| formula | space group | case | functional | remark | surface energy [J/m²] |
|---|---|---|---|---|---|
| AgAuSn intermetallic | No. 216 | (110)-oriented surface, slab thickness = 13.6 Å | rVV10 | doubtful: it includes the strain energy of another functional's geometry | 0.83 |
| Sr2RhZn intermetallic | No. 160 | (11-20)-oriented surface, slab thickness = 4.3 Å | HSE12s | doubtful: it includes the strain energy of another functional's geometry | 0.50 |